DFT results

r²SCAN+rVV10 gives amorphous Si69Y31 oxynitride with 50% N (remark: a learned potential made the glass; this method failed its lab check; its conductivities tend to be low) a κAF at 100 K of 0.390 W m-1 K-1, a κAF at 150 K of 0.563 W m-1 K-1, a κAF at 200 K of 0.690 W m-1 K-1, a κAF at 250 K of 0.784 W m-1 K-1, a κAF at 400 K of 0.949 W m-1 K-1 and a κAF at 500 K of 1.01 W m-1 K-1.

r²SCAN+rVV10 predicts that Bi0.56Ta0.44O1.94 glass (remark: a learned potential made the glass) has a specific heat capacity in the harmonic approximation at 100 K of 0.129 kJ/(kg K), a specific heat capacity in the harmonic approximation at 150 K of 0.176 kJ/(kg K), a specific heat capacity in the harmonic approximation at 200 K of 0.211 kJ/(kg K), a specific heat capacity in the harmonic approximation at 250 K of 0.237 kJ/(kg K), a specific heat capacity in the harmonic approximation at 300 K of 0.255 kJ/(kg K) and a specific heat capacity in the harmonic approximation at 400 K of 0.279 kJ/(kg K).

r²SCAN+rVV10 predicts that Nb0.66Ti0.21Ta0.13O2.4 glass (remark: a learned potential made the glass) has a Born effective charge averaged over Nb atoms of 6.35 e, a Born effective charge averaged over O atoms of -2.57 e, a Born effective charge averaged over Ta atoms of 6.45 e and a Born effective charge averaged over Ti atoms of 5.43 e.

r²SCAN+rVV10 gives amorphous Si62P20Zn18 oxide (remark: a learned potential made the glass) an electronic contribution to the dielectric constant of 2.31 and a static dielectric constant (electronic + ionic) of 5.05.

r2SCAN predicts that Se0.57Ge0.35Sb0.08 glass (remark: a learned potential made the glass) has a total dielectric constant (electronic + ionic) of 15.806.

r²SCAN+rVV10 predicts that La0.56Al0.33Zr0.11O1.56 glass (remark: a learned potential made the glass) has a dens. of 5.32 g/cm3.

r²SCAN+rVV10 gives silicon zirconium aluminum oxynitride glass (Si0.79Zr0.16Al0.05O0.867N0.739) (remark: a learned potential made the glass) a dens. of 3.22 g/cm3.

r2SCAN gives Si0.77Al0.23Ox glass (remark: a learned potential made the glass) an energy of formation (E_form) of -2.938 eV atom⁻¹.